Simulation summary

MoH2Cp2 adsorbed on Si-terminated tetragonal MoSi2(112) precovered with 19.4 Mo per nm², slab cell with a surface area of 1.65 nm² by rev-vdW-DF2 (remark: an adsorbate's ring lies on the surface, and has nearly left its metal; an adsorbed state may be short-lived) -> shortest bond from adsorbate Mo to surface Mo 2.80 angstrom, shortest adsorbate-to-substrate C–Mo bond distance 2.25 angstrom, shortest adsorbate-to-substrate H–Mo bond distance 1.89 angstrom, r_max(Mo–C), adsorbate-internal bonds 2.56 angstrom, longest C-C bond length in the adsorbate 1.49 angstrom, r_max(Mo–H), adsorbate-internal bonds 1.97 angstrom
MoHCp(CO)3 adsorbed on Mo(110) precovered with 1.7 (Cp) per nm², slab cell with a surface area of 1.75 nm² by rev-vdW-DF2 (remark: an adsorbed state may be short-lived; it may split as it lands) -> shortest bond from adsorbate Mo to surface Mo 2.84 angstrom, shortest adsorbate-to-substrate C–Mo bond distance 2.05 angstrom, shortest adsorbate-to-substrate O–Mo bond distance 2.14 angstrom, shortest adsorbate-to-substrate H–Mo bond distance 1.87 angstrom, r_max(Mo–C), adsorbate-internal bonds 2.36 angstrom, longest C-C bond length in the adsorbate 1.43 angstrom